Calculated properties

## Ge5SbY8 [#82]
r²SCAN results
yttrium 4d density of states at the Fermi energy per eV per yttrium atom: 0.89
germanium 4s density of states at the Fermi energy per eV per germanium atom: 0.007
germanium 4p density of states at the Fermi energy per eV per germanium atom: 0.070
antimony 5s density of states at the Fermi energy per eV per antimony atom: 0.006
antimony 5p density of states at the Fermi energy per eV per antimony atom: 0.058

## InPd3 [#59]
r²SCAN results
palladium 4d density of states at the Fermi energy per eV per palladium atom: 0.26
indium 5s density of states at the Fermi energy per eV per indium atom: 0.072
indium 5p density of states at the Fermi energy per eV per indium atom: 0.30

## InMg [#12]
r²SCAN results
indium 5s density of states at the Fermi energy per eV per indium atom: 0.11
indium 5p density of states at the Fermi energy per eV per indium atom: 0.45

## Cu2Ir2Zn3 [#2]
r²SCAN results
iridium 5d density of states at the Fermi energy per eV per iridium atom: 0.84
copper 3d density of states at the Fermi energy per eV per copper atom: 0.13
zinc 3d density of states at the Fermi energy per eV per zinc atom: 0.015

## ordered Nb3Ga0.5Al0.5 [#200]
r²SCAN results
niobium 4d density of states at the Fermi energy per eV per niobium atom: 1.59
gallium 4s density of states at the Fermi energy per eV per gallium atom: 0.048
gallium 4p density of states at the Fermi energy per eV per gallium atom: 0.48
aluminum 3p density of states at the Fermi energy per eV per aluminum atom: 0.41

## AuSnSr2 [#123]
r²SCAN results
strontium 4d density of states at the Fermi energy per eV per strontium atom: 0.42
gold 5d density of states at the Fermi energy per eV per gold atom: 0.023
tin 5s density of states at the Fermi energy per eV per tin atom: 0.035
tin 5p density of states at the Fermi energy per eV per tin atom: 0.44

## Hf3Se [#63]
r²SCAN results
hafnium 5d density of states at the Fermi energy per eV per hafnium atom: 0.66
selenium 4p density of states at the Fermi energy per eV per selenium atom: 0.039

## Ni2PdTi2 [#127]
r²SCAN results
titanium 3d density of states at the Fermi energy per eV per titanium atom: 0.67
nickel 3d density of states at the Fermi energy per eV per nickel atom: 0.29
palladium 4d density of states at the Fermi energy per eV per palladium atom: 0.24

## IrNi [#12]
r²SCAN results
nickel 3d density of states at the Fermi energy per eV per nickel atom: 1.04
iridium 5d density of states at the Fermi energy per eV per iridium atom: 0.85

## Ag5AuSe3 [#2]
r²SCAN results
silver 4d density of states at the Fermi energy per eV per silver atom: 0.009
gold 5d density of states at the Fermi energy per eV per gold atom: 0.025
selenium 4p density of states at the Fermi energy per eV per selenium atom: 0.061

## Cu9LaNi3 [#12]
r²SCAN results
lanthanum 5d density of states at the Fermi energy per eV per lanthanum atom: 0.52
lanthanum 4f density of states at the Fermi energy per eV per lanthanum atom: 0.081
nickel 3d density of states at the Fermi energy per eV per nickel atom: 0.69
copper 3d density of states at the Fermi energy per eV per copper atom: 0.11

## Ni6Pd2Pt [#136]
r²SCAN results
nickel 3d density of states at the Fermi energy per eV per nickel atom: 0.94
palladium 4d density of states at the Fermi energy per eV per palladium atom: 0.40
platinum 5d density of states at the Fermi energy per eV per platinum atom: 0.49